1. ZrRu6Si5 (space group Cmmm): DFT-r2SCAN density 8.827 g/cm³, mean distance to the nearest neighbour 2.519 Å, lattice constant a 4.200 Å, lattice constant b 12.59 Å, lattice constant c 5.962 Å, mean distance from the Zr site to its 14 nearest neighbours 2.788 Å
2. beta-indium monoselenide (space group P63/mmc), at 2 GPa: DFT (LDA) lowest optical phonon at the zone centre (negative if imaginary) 24.30 cm⁻¹
3. Mg7CuO8 (space group P4/mmm): DFT-HSE06 volume 9.3 Å³/atom
4. Sb2InSn (space group P4/mmm), -2% biaxial strain in the (001) plane: DFT (LDA) theoretical band gap 0.00 eV
5. Pt5InGe (space group P4/mmm): HISS theoretical band gap 0.00 eV
6. BaCdBiCl (space group P4/nmm): DFT-PBEsol volume 29.9 Å³/atom
7. Hf3TiSe5Te3 (space group P3m1), +2.4% uniaxial strain along [1-100], other dimensions held: HSE06+D3(BJ) theoretical band gap 0.00 eV
8. V2CrSi6 (space group C222), under biaxial strain of +3% in the (100) plane: DFT-r2SCAN longest distance from Si to its first shell of neighbours 2.715 Å, strain normal to the (100) plane -1.030 %
9. Mn2Pd4InSb (space group R-3m): DFT-PBEsol net moment 1.06 μB/atom
10. Ba2HfMoO6 (space group Fm-3m): DFT (LDA) volume 13.3 Å³/atom
11. TiNbMn4 (space group F-43m): MACE-MPA-0 (machine-learned potential) bulk modulus 169 GPa
12. VW8 (space group I4/mmm): SevenNet-0 (machine-learned potential) lowest optical phonon at the zone centre (negative if imaginary) 64.10 cm⁻¹